First-principles data

RPBE//rev-vdW-DF2 run on CH₃C(CH₂)NH₂(ads) → CH₂C(CH₂)NH₂(ads) + H(ads) on the Cu(111) surface finished: activation barrier from the adsorbed reactant = 1.48 eV, energy of the transition state relative to the gas-phase reactant = 1.54 eV
RPBE//rev-vdW-DF2 run on Mo(NH₂)(HF)F* → Mo(NH₂)F* + HF* on the Mo/N-terminated β-Mo₂N(001) surface (remark: the top lies below the separated reactants or products) finished: activation barrier from the adsorbed reactant = 0.02 eV
r2SCAN+rVV10//rev-vdW-DF2 run on formation of cyclo[C(CH₃)CH₂CH₂CH₂CH]* and H* from cyclo[C(CH₃)CH₂CH₂CH₂CH₂]* on the Si termination of PtSi(011) (lattice constants b < a < c) (remark: the same calculation in rev-vdW-DF2 missed its lab check) finished: activation barrier from the adsorbed reactant = 1.24 eV
optB88-vdW//rev-vdW-DF2 run on elementary step SiBr₂Cl₂* + * → SiBr₂Cl* + Cl* on tetragonal WSi₂(112) with Si termination (remark: the same calculation in rev-vdW-DF2 missed its lab check; a lower path, on which other bonds change too, may exist) finished: activation barrier from the adsorbed reactant = 0.66 eV, energy of the transition state relative to the gas-phase reactant = 0.06 eV
r2SCAN+rVV10//rev-vdW-DF2 run on CH₂CHCH₂* decomposition to CH₂CHCH* + H* over Co/Si-terminated CoSi(100) with 13.7 atoms/nm² of predeposited silicon, surface cell area 1.17 nm² (remark: the same calculation in rev-vdW-DF2 missed its lab check on clean surfaces' barriers; the surface itself rearranges; the layer rearranges into a higher form than its reference, and a lower one may exist; the barrier may be far too high, as the path may not begin at the reactant's lowest pose; the slab's lower magnetic state isn't used) finished: activation barrier from the adsorbed reactant = 2.20 eV
r2SCAN+rVV10//rev-vdW-DF2 run on CCN* → C2* + N* on the Al-terminated Al₃Ta(110) surface (remark: the same calculation in rev-vdW-DF2 missed its lab check) finished: activation barrier from the adsorbed reactant = 1.46 eV
rev-vdW-DF2 run on the reaction AlH(CH3)I* → AlHI* + CH3* on Al-terminated Al3Ti(110) (remark: this method missed its lab check; the top lies below the separated reactants or products) finished: activation barrier from the adsorbed reactant = 0.40 eV, energy of the transition state relative to the gas-phase reactant = -1.53 eV
r2SCAN+rVV10//rev-vdW-DF2 run on reaction Ti(NH₃)* → Ti* + NH₃* on N/Ti-terminated TiN(100) (remark: the same calculation in rev-vdW-DF2 missed its lab check) finished: activation barrier from the adsorbed reactant = 0.39 eV